We ran DFT-r2SCAN on TaSbO4 [Pnna] and found that its depth of the in-gap state of the self-trapped hole is 1.45 eV and its energy gain upon hole self-trapping is 0.44 eV.
When calcium chromium tin oxide (Ca$_{23}$CrSn$_4$O$_{32}$) [P2/m, No. 10] is calculated with r2SCANh, the formation energy per atom is -2.9 eV per atom.
When the (001) surface of LiTi2Ir3 [P4/mmm] is calculated with DFT-r2SCAN, the E$_{surf}$ is 1.9 J m⁻².
We ran DFT-PBEsol on the (112) surface of Ni2B [I4/mcm] (no spin) and found that its E$_{surf}$ is 2.7 J m⁻².